Computed values

crystal  space group  system  method  computed minimum direct band gap [eV]
trigonal RhKTe2  P-3m1  -  r²SCAN  1.105
trigonal Ti2HfSiC4  P3m1  (0001) in-plane biaxial strain of +1.6%  HSE06  1.648
monoclinic NaHTe  P21/m  -  LDA  1.817
Bi2O2Se  I4/mmm  -  AM05  1.442